Simulation summary

[Ce(H2NSO3)(H2O)8]²⁺ dissolved in water, tricapped trigonal prismatic, doublet, ligand bound by 1 sulfuryl O; ligand, in any protonation state: sulfamate | ωB97M-V/SMD//B3LYP-D4 with no outer waters | WBI(Ce–O), ligand sulfuryl group: 0.33 | min. Ce–O(aqua) Wiberg bond order (WBO): 0.28 | maximum Ce–OH₂ Wiberg bond index: 0.32